Computed values

Crystal  Space group  System  Method  Result
Ba2HfZrO6  Fm-3m  -  DFT-PBEsol  length of lattice vector a 8.345 Å; crystal density 7.319 g/cm³; average nearest-neighbor distance ⟨dNN⟩ 2.253 Å; d_min(Zr–first shell) 2.097 Å; longest Zr–X distance (X = first-shell neighbor) 2.097 Å
CdZnO2  R3m  -  DFT (r2SCAN)  crystal density 6.272 g/cm³; average nearest-neighbor distance ⟨dNN⟩ 2.015 Å; length of lattice vector a 3.363 Å; unit-cell parameter c 17.01 Å; Cd-site bond length averaged over the 4 nearest neighbours 2.168 Å
NaHZnSiO4  P212121  +0.75% biaxial strain in the (100) plane  DFT-PBEsol  longest Na–X distance (X = first-shell neighbor) 2.802 Å; strain perpendicular to the (100) plane -0.523 %
Ga2TeSe  P-6m2  -  PBE+D3(BJ)  C33 38.60 GPa; C44 9.65 GPa